A vacancy of O next to a vacancy of O in HfO2 [Pca21] (charge +1, spin 1/2, on the O site with 3 Hf at a mean 2.10 Å and the O site with 4 Hf at a mean 2.18 Å, about C1 symmetry, nucleus: Hf with 5 O at 2.01 to 2.20 Å, 3.92 Å from the atom with the most spin) was studied in r²SCAN on HSE06 geometries (remark: the electron may be partly the host's own), where its spin density integrated over the atom's Voronoi cell equals 0.146 electrons. Within HSE06 on r²SCAN geometries, a Zn atom (neighbours O at 1.94, 1.98, 2.00, 2.20 and 2.27 Å; H at 1.79 Å; nearest metal Ga at 2.88 Å; 1.79 Å from the defect) at interstitial H (charge 0; as H on metal; nearest metals Zn at 1.8 Å, Zn at 1.8 Å, Zn at 2.8 Å, Ga at 3.1 Å and Ga at 3.1 Å) in amorphous InGaZnO4 of low density (5.53 g/cm³) (remark: a learned potential made the glass; the structure isn't a minimum in HSE06; this form is never the stable one in HSE06) is found to have a s-orbital spin population in the atom's PAW sphere of -0.014 electrons, a n$_p$↑ − n$_p$↓ within the atomic PAW sphere of -0.009 electrons and a local d spin magnetization in the PAW sphere of 0.080 electrons. The Cr interstitial in As$_2$Se$_3$ [C2/m, no. 12] was studied in r²SCAN+rVV10 with HSE06 band edges (remark: a lower state may be missing; such peaks were too low in GaN; this method missed its lab check on levels), where its emission peak energy for radiative electron capture in charge state +3 equals 0.56 eV. Within DFT (r2SCAN), TiSi$_2$ [Fddd, no. 70] (C54 structure, axes b < a < c, in shear on (011) along [01-1], other stresses relaxed) is found to have a length of the most stretched Ti–Si bond at 17.5% shear strain of 2.972 Å. An H atom (neighbours Ga at 1.63 Å (which has 3 O), Ga at 1.91 Å (4 O); nearest O at 2.45 and 2.70 Å) at an O vacancy holding two H (charge 0; as two H on metals; the missing O was bonded to 1 In and 2 Ga; nearest metals Ga at 1.9 Å, Ga at 2.0 Å, In at 2.2 Å, In at 3.2 Å and Ga at 3.2 Å) in amorphous indium-gallium oxide (1:1 In:Ga) was studied in LAK on r²SCAN geometries (remark: such values missed their lab check, which had only other elements; a learned potential made the glass), where its ²H C_Q equals 0.082 MHz and its asymmetry η$_Q$ of the quadrupole coupling tensor equals 0.09. Within DFT (LDA), rock salt Al0.67Sc0.33N with Be on 6.25% of the cation sites and compensating vacancies on 2.08% of the N sites (stress-free, one quasi-random Al29Sc16Be3N47 cell) (remark: not checked against measurements) is found to have a lattice constant a of 4.176 Å. Trichloro(cyclopentadienyl)hafnium adsorbed on a full inhibitor layer of bis(dimethylamino)dimethylsilane (bound by SiMe2(NMe2)2 → SiC6H17N2* + ½ H2; 1.9 per nm²), less one molecule per cell, on bare Ru(0001) (1.57 nm² cell, gas at 10 Pa) was studied in transition-state theory on r²SCAN+rVV10 (remark: not checked against measurements; with estimated vibrations), where its log10 of the equilibrium fractional coverage by the intact molecule at 250 °C, ignoring reactions equals 0.0. Within r²SCAN+rVV10//rev-vdW-DF2, SiH$_3$SiHSiH$_3$ adsorbate on CoSi$_2$(111), Si-terminated (remark: the same calculation in rev-vdW-DF2 missed its lab check; a bond is so stretched that an adsorbate may be little more than its pieces; some starts fell apart, so it may be short-lived) is found to have a formation energy w.r.t. SiH$_4$(g) + H$_2$(g) of -1.90 eV. Within HSE06 on r²SCAN geometries, Se-doped InP (F-43m, 7.3×10²⁰ cm⁻³, 3.7% of P sites substituted) (periodic array of neutral dopants, at the undoped r2SCAN+rVV10 lattice, no spin-orbit coupling) (remark: this method missed its lab check; the sampled k-points may miss some valleys) is found to have a m*$_{opt}$ (electrons) of 0.277 m0 and an unscreened Drude plasma energy of 1.90 eV. A substitutional Ag impurity at the Ga site in α-GaN (net spin 3 μB at charge +1 and 2 μB at charge 0) was studied in DFT (r2SCAN), where its ΔQ in the one-dimensional configuration coordinate diagram (+1/0) equals 1.40 amu^½ Å and its max. atomic displacement, +1/0 equals 0.08 Å. Within r²SCAN+rVV10, pseudomorphic Au on Al(111) (remark: this method missed its lab check on wetting) is found to have a ΔE$_f$ (ML 1) per atom vs. unstrained bulk metal, negative for wetting of -0.23 eV, an energy per atom to add ML 2, referenced to strain-free bulk metal of -0.01 eV, an energy per atom to add ML 3, referenced to strain-free bulk metal of 0.06 eV, a change in surface energy on adding the first monolayer, relative to the bulk metal of -0.55 J/m^2, an energy released per atom on forming the first monolayer from free gas-phase atoms (positive if exothermic) of 4.05 eV and an energy of the substrate-capped first monolayer relative to the uncapped overlayer, per film atom of -0.02 eV. The Al-Al pair (Al on Cu's site) in Cu [Fm$\bar{3}$m, no. 225] (108-site supercell, 4.39 Å apart, on lattice sites 4.37 Å apart, sharing 2 host neighbours) was studied in DFT (r2SCAN), where its change in total relaxation volume on association of the two defects equals 0.1 Å^3, its largest shift in position of any host atom equals 0.02 Å, its QTAIM atomic charge q(Al) equals 1.75 e, its minimum Al-Cu distance equals 2.54 Å and its offset Δr(Al) from the lattice site equals 0.01 Å. Within scalar-relativistic r²SCAN, an isolated pair of neutral Kr and W atoms (lowest electronic state found, head-on collision, by centre-of-mass energy) (remark: not checked against measurements) is found to have a minimum internuclear distance at a collision energy of 300 eV of 0.932 Å, a minimum internuclear distance at a collision energy of 1000 eV of 0.686 Å and a minimum internuclear distance at a collision energy of 3000 eV of 0.507 Å. Within ωB97M(2) with measured sublimation enthalpies and rev-vdW-DF2's formation energy of the solid, the reaction W(C6H6)2(g) + 2 SiHCl3(g) + 2 H2(g) → WSi2(s) + 2 C6H6(g) + 6 HCl(g) (remark: the same calculation in ωB97M-V missed its lab check) is found to have a Δ$_r$H(298 K) of 1.75 eV. As on Si's site in β-Si3N4 [P63/m] (net spin 1 μB at charge -4 and 0 μB at charge -5) was studied in hybrid DFT (HSE06) (remark: it has rearranged away from the named sites; one charge is never the lowest (negative U); an unsure charge correction; such energies were too low in their lab check), where its vertical electron photoionization energy of the defect in charge state -5 equals 1.26 eV and its vertical emission energy for radiative hole capture at charge state -5 equals 4.51 eV. the gas-phase dissociative ionization e⁻ + TiF4(PMe3) → TiF3(PMe3)⁺ + F + 2 e⁻ was studied in PBE0-D3(BJ)//ωB97X-D3(BJ) (remark: not checked against measurements), where its thermochemical onset at 0 K equals 11.68 eV. A substitutional Sb impurity at the B site in zinc-blende BAs (charge +2, no free-carrier scattering, 1e20 defects/cm³) was studied in r²SCAN + T-matrix and Boltzmann transport (remark: this method missed its lab check on dopants that give free carriers), where its κ$_{lat}$ at 300 K with the defects modeled as pure mass disorder equals 143 W/(m K) and its LTC at 300 K with the defect modelled solely by changes in interatomic force constants equals 197 W/(m K). Within r²SCAN-D4/SMD//B3LYP-D4, aqueous-phase Si–O bond scission in the SiO$_2$ cluster model Si(OH)$_3$-OSi(OH)$_3$ by CH3COOH (3 further explicit waters, etchant at 1 mol/L, associative path) (remark: this method missed its lab check) is found to have a free energy of the product complex with respect to the isolated reactants at 25 °C of 35.4 kJ mol⁻¹. Within RPBE, Re on Ru's site in B2 RuAl [Pm-3m] (remark: not checked against measurements) is found to have a V$_{rel}$ of 1.7 Å^3, a biaxial strain coefficient of the formation energy, (001) plane, tensile strain positive of -22 meV/% and a strain derivative of the defect formation energy under uniaxial tension along [100] of -7 meV/%. As on Al's site in zinc-blende AlP [F-43m] (charge +2, no free-carrier scattering, 1e20 defects/cm³) was studied in HSE06 (partly with r²SCAN force constants) + T-matrix and Boltzmann transport (remark: the same calculation in r2SCAN missed its lab check on dopants that give free carriers; the defect's scattering is probably a little low), where its average phonon-defect relaxation rate 1/τ at 1 THz, force-constant change only equals 0.018 ns⁻¹, its average phonon-defect relaxation rate 1/τ at 1.5 THz, force-constant change only equals 0.12 ns⁻¹, its average phonon-defect relaxation rate 1/τ at 2 THz, force-constant change only equals 0.45 ns⁻¹, its average phonon-defect relaxation rate 1/τ at 3 THz, force-constant change only equals 5.7 ns⁻¹, its average phonon-defect relaxation rate 1/τ at 4 THz, force-constant change only equals 33 ns⁻¹ and its average phonon-defect relaxation rate 1/τ at 6 THz, force-constant change only equals 30 ns⁻¹. wurtzite AlN containing 16.7 at.% scandium relative to total cations ((0001) film at -2% biaxial strain, one quasi-random Al40Sc8N48 cell, single domain) was studied in DFT (r2SCAN) (remark: not checked against measurements), where its e33 equals 1.41 C m⁻², its e31 equals -0.74 C m⁻², its e15 equals -0.42 C m⁻² and its e$_{31}$,f equals -1.26 C m⁻². An In atom (bonded to 6 O at 2.09 to 2.21 Å) in amorphous In-Ga oxide (In:Ga = 3:1) (defect-free, quenched sample 1) was studied in r²SCAN with semicore states (remark: such values missed their lab check, which had only other elements; a learned potential made the glass), where its ¹¹⁵In quadrupolar coupling constant C_Q equals 159 MHz. Within rev-vdW-DF2, the formation of Mo(CO)* and NH* from Mo(NH)(CO)* on the Mo/N-terminated (001) facet of β-phase Mo$_2$N (remark: this method puts whole depositions too far uphill) is found to have an energy change of the surface reaction, each species adsorbed on its own of 0.44 eV. the reaction TaCl$_5$* + AlI$_2$* → TaCl$_4$* + AlClI$_2$* on the Al-terminated Al$_3$Ta(110) surface was studied in RPBE//rev-vdW-DF2 (remark: this method puts whole depositions too far uphill; the program warned about an electronic state), where its energy change of the surface reaction, each species adsorbed on its own equals -1.24 eV. Si–O bond cleavage by aqueous HF$_2$⁻ in the low-k organosilicate cluster model Si(CH$_3$)$_3$-OH (3 further explicit waters, etchant at 1 mol/L, direct path with no adduct) was studied in ωB97M-V/SMD//B3LYP-D4 (remark: this method missed its lab check; the change with temperature is unreliable), where its effective activation Gibbs energy at 80 °C (maximum rise above the lowest preceding minimum, reactants included) equals 86.5 kJ mol⁻¹ and its log₁₀(k$_{TST}$/s⁻¹) per bond (80 °C, [etchant] = 1 M) equals 0.1. Ta on W's site in free-standing monolayer WSSe (Janus 2H) was studied in hybrid DFT (HSE06) (remark: not checked against measurements), where its E$_f$(q=0), references bcc Ta and bcc W equals -0.62 eV. The reaction O-H* + Hf(NMe2)4 → O-Hf(NMe2)3* + HNMe2 (first ligand exchange) on AlN(10$\bar{1}$0) with OH on every surface Al and H on every surface N, one per atom (0.93 nm² cell) was studied in ωB97M-V//r²SCAN+rVV10 (remark: r2SCAN+rVV10 missed its lab check on barriers; no saddle was found; the barrier from the intact adsorbed state is unknown), where its overall barrier height, largest energy difference between any state and a later, higher one, counting desorption equals 1.21 eV. Within hybrid DFT (HSE06), N_O in amorphous In-Zn oxide (In:Zn = 1:3) (at an O site originally bonded to Zn at 1.93 Å, Zn at 2.02 Å, Zn at 2.03 Å, In at 2.11 Å) (remark: a learned potential made the glass; not checked against measurements, and a related check on crystals missed; a single hole may be bound too weakly; one site in one model) is found to have a trap depth E$_c$ − E$_t$ (+/0) of 0.60 eV, a trap depth E$_c$ − E$_t$ (0/-) of 0.74 eV, a trap level E$_t$ − E$_v$ (+/0) of 1.47 eV and a trap level E$_t$ − E$_v$ (0/-) of 1.33 eV. The etch step COF2(g) → COF (on 1 O and 1 Ti) + F (on 1 Ti) (COF2 breaking its C-F bond) on adsorbate-free anatase TiO$_2$(101) (1.16 nm² cell) was studied in RPBE//r²SCAN+rVV10 (remark: not checked against measurements; the path starts from an adduct; the saddle covers only a later part of the step), where its reaction barrier measured from the adsorbed initial state equals 0.57 eV, its barrier height relative to the separated reactants equals 0.61 eV and its effective activation energy E$_a$,eff (greatest rise from any state to any later state) equals 0.61 eV. a freestanding corundum-type Ga$_2$O$_3$ (α phase, R$\bar{3}$c) nanosheet with (0001) faces and a thickness of 8 cation layers (indexed on a 5.0 × 5.0 × 13.4 Å cell, bare) was studied in r²SCAN+rVV10 (remark: this method missed its lab check), where its surface relaxation of the metal-layer spacing d_1,2 compared with the bulk crystal (first layer outermost, mean of both surfaces) equals -20.6 %, its surface relaxation of the metal-layer spacing d_2,3 compared with the bulk crystal (first layer outermost, mean of both surfaces) equals 2.8 %, its surface relaxation of the metal-layer spacing d_3,4 compared with the bulk crystal (first layer outermost, mean of both surfaces) equals 0.8 % and its surface relaxation of the metal-layer spacing d_4,5 compared with the bulk crystal (first layer outermost, mean of both surfaces) equals -0.7 %. a rutile TiO$_2$ supercell (8 formula units) with 1 Al substituting for Ti and 1 F for O (lowest arrangement found, (110) film clamped to the lattice of RuO2, space group Cm) was studied in r²SCAN+rVV10 (remark: not checked against measurements), where its effective co-ordination number of titanium equals 5.4, its maximum deviation of titanium from its ideal crystallographic position equals 0.24 Å, its maximum deviation of oxygen from its ideal crystallographic position equals 0.06 Å and its maximum deviation of fluorine from its ideal crystallographic position equals 0.12 Å. The reaction Si-O + HF → Si-F + H-O of one molecule with one Si-O bond in BPSG with an atomic ratio B:P:Si = 3:2:14 (modeled as Si$_{28}$B$_6$P$_4$O$_{75}$) (at one 1.61 Å bond picked as typical, with the attacked Si bonded to 4 O, and the leaving O to 2 Si at an angle of 137° to the bond) was studied in PBE0-D3(BJ) on r²SCAN+rVV10 geometries (remark: barely checked against measurements; the glass is a bond-switching model; probably about 0.2 eV too low, to judge by coupled cluster on molecules; the highest of 2 saddles), where its TS energy (relative to the isolated molecule and bare glass) equals 0.98 eV and its energy barrier relative to the most stable pre-reaction complex at the bond equals 1.16 eV.